| crystal | space group | method | remark | result |
|---|---|---|---|---|
| Ni5GeB2 | No. 140 | r2SCAN meta-GGA | - | ε_1 at 633 nm -5.1; imaginary dielectric function ε_2(633 nm) 18 |
| Zr2Au6In | C2/m | r2SCAN meta-GGA | - | computed bandgap 0.0 eV |
| GeAsTe2 | Pmmm | r²SCAN+rVV10 | - | ρλ along the worst axis 9.98 ×10⁻¹⁶ Ω m² |
| Fe7GaAl4 | P-3m1 | r2SCAN meta-GGA | - | average volume per atom 13 A^3/atom |
| AgAlSi3O8 | P-1 | r2SCAN meta-GGA | - | Ag-site V_zz 8.40 ×10²¹ V/m²; EFG asymmetry parameter η at the Ag site 0.73; Al-site V_zz -0.71 ×10²¹ V/m²; EFG asymmetry parameter η at the Al site 0.20; Al quadrupolar coupling constant C_Q (absolute value) 2.53 MHz; highest Al NQR frequency 0.753 MHz |
| Zn2Ga | No. 227 | r2SCAN meta-GGA | - | interband contribution to ε_2 at 0.5 eV 54; interband contribution to ε_2 at 0.75 eV 117; interband contribution to ε_2 at 1 eV 124; interband contribution to ε_2 at 1.25 eV 60; interband contribution to ε_2 at 1.5 eV 28; interband contribution to ε_2 at 2 eV 17 |
| BaLaAgSi3 | No. 69 | r2SCAN meta-GGA | - | silver 4d occupation number per atom 9.8; normalized first moment of the occupied Ag 4d projected density of states about E_F -5.67 eV; silicon 3p occupation number per atom 3.2; normalized first moment of the occupied Si 3p projected density of states about E_F -3.12 eV |
| Sc2ZrMoO8 | No. 65 | HSE06 hybrid DFT | - | computed minimum direct band gap 2.96 eV; computed band gap including spin-orbit coupling 2.92 eV |
| As2Se2S | No. 12 | r²SCAN+rVV10 | - | electron effective mass along [010] 0.12 m₀; electron m* at 26° relative to the c axis 0.24 m₀; electron effective mass m* along a direction tilted 26° from the reciprocal axis a* 1.1 m₀ |
| EuIr4In2Ge4 | No. 121 | r2SCAN meta-GGA | - | stiffness coefficient c11 264 GPa; stiffness coefficient c12 63.7 GPa; stiffness coefficient c13 110 GPa; stiffness coefficient c33 247 GPa; stiffness coefficient c44 97.0 GPa; stiffness coefficient c66 63.0 GPa |
| NdTe2Se | No. 63 | r²SCAN+rVV10 | - | Se-site V_zz -7.40 ×10²¹ V/m²; EFG asymmetry parameter η at the Se site 0.16 |
| HfPt5Ge | No. 123 | r2SCAN meta-GGA | - | ρλ along the worst axis 51.5 ×10⁻¹⁶ Ω m² |
| Pr5Ni6In11 | Cmmm | r2SCAN meta-GGA | - | stiffness coefficient c44 44.1 GPa; stiffness coefficient c55 50.9 GPa; stiffness coefficient c66 40.2 GPa |
| PtIn3Ga3Ge2 | P-62m | r2SCAN meta-GGA | - | N_5d(E_F) of Pt in states/(eV·Pt atom) 0.22; N_5s(E_F) of In in states/(eV·In atom) 0.15; N_5p(E_F) of In in states/(eV·In atom) 0.21; N_4s(E_F) of Ga in states/(eV·Ga atom) 0.19; N_4p(E_F) of Ga in states/(eV·Ga atom) 0.21; N_4s(E_F) of Ge in states/(eV·Ge atom) 0.093 |
| Na3Zn2AuO6 | No. 12 | r2SCAN meta-GGA | - | density of states effective mass for electrons 6.1 m₀; N_c at room temperature 3.8e+20 per cm³; splitting between the lowest and second-lowest conduction bands 0.15 eV; valence-band hole effective mass 2.8 m₀; effective hole mass for density of states calculations 5.1 m₀; effective density of states for holes at room temperature 2.9e+20 per cm³ |
| RaHf(BO3)2 | No. 167 | r²SCAN with spin–orbit coupling | - | magnitude of the valence-band spin splitting 0.00 meV; linear-in-k valence-band spin-splitting parameter 0.00 eV Å; conduction band spin-splitting energy 0.00 meV; k-linear conduction-band spin-splitting coefficient 0.00 eV Å |
| MgCrF6 | P312 | r²SCAN+U shifted to the HSE06 gap | - | n_o(589 nm) 1.64; n_c(589 nm) 1.65 |
| CaMg6Cu6 | No. 71 | r2SCAN meta-GGA | metallic, and in good metals electrons carry most of the heat | K/G 2.20; longitudinal wave velocity 5.07 km/s; transverse elastic wave velocity v_t 2.70 km/s; mean sound velocity v_m 3.01 km/s; Debye temp. 351 K; amorphous limit of the lattice thermal conductivity 0.89 W/m·K |
| N3SO2F | No. 9 | r²SCAN+rVV10 shifted to the HSE06 gap | - | long-wavelength limit of the optical refractive index n_∞ 1.65; optical permittivity ε_opt 2.73; index of refraction at 589 nm 1.68; zero-frequency electronic birefringence Δn(0) 0.363; birefringence value (Δn) at λ = 589 nm 0.394; ν_d 41 |
| PaOSBr | No. 160 | r²SCAN with spin–orbit coupling | - | magnitude of the valence-band spin splitting 0.00 meV; conduction band spin-splitting energy 200 meV |
| K2PuSe3 | No. 12 | r²SCAN+rVV10 shifted to the HSE06 gap | - | n(589 nm) at 28° from c 2.63; principal refractive index at 589 nm (47° from a) 2.68; b-axis refractive index at 589 nm 2.59 |
| Ba2Y(CO3)2F3 | No. 60 | HSE06 hybrid DFT | - | computed minimum direct band gap 7.38 eV; computed band gap including spin-orbit coupling 7.36 eV |
| BiSeAt | No. 156 | r²SCAN+rVV10 | - | formation enthalpy -0.4 eV/atom |
| C26H16N8O2 | No. 2 | r²SCAN+rVV10 | - | stiffness coefficient c24 -6.1 GPa; stiffness coefficient c25 2.8 GPa; stiffness coefficient c26 4.6 GPa; stiffness coefficient c34 -4.5 GPa; stiffness coefficient c35 4.6 GPa; stiffness coefficient c36 5.6 GPa |
| MgRh6B5 | No. 12 | r2SCAN meta-GGA | - | DOS at the Fermi level 0.22 per eV per atom |
| C16H10ClNO2 | P-1 | HSE06 hybrid DFT | - | computed bandgap 3.4 eV |
| Ca5Au2Ga | No. 140 | r2SCAN meta-GGA | - | average volume per atom 28 A^3/atom |
| Ba3In2As4 | No. 15 | r²SCAN+rVV10 | - | stiffness coefficient c46 -2.2 GPa |
| V2Ni8Ge | No. 12 | r2SCAN meta-GGA | - | plasma frequency ω_p 2.49 eV; Fermi velocity v_F (rms) 1.87 ×10⁵ m/s; ρλ 16.7 ×10⁻¹⁶ Ω m²; lowest Drude plasma frequency 2.26 eV; maximum plasma energy ħω_p 2.75 eV; figure of merit ρλ along the optimal transport axis 13.7 ×10⁻¹⁶ Ω m² |
| Ba2MgCu3As4 | No. 115 | r2SCAN meta-GGA | - | stiffness coefficient c11 111 GPa; stiffness coefficient c12 54.4 GPa; stiffness coefficient c13 44.4 GPa; stiffness coefficient c33 98.0 GPa; stiffness coefficient c44 52.9 GPa; stiffness coefficient c66 34.1 GPa |
| V3WMo8 | No. 71 | r2SCAN meta-GGA | - | computed bandgap 0.0 eV |
| Ag4Zn3Al2 | No. 2 | r2SCAN meta-GGA | - | N_4d(E_F) of Ag in states/(eV·Ag atom) 0.037; N_3d(E_F) of Zn in states/(eV·Zn atom) 0.006; N_3p(E_F) of Al in states/(eV·Al atom) 0.31 |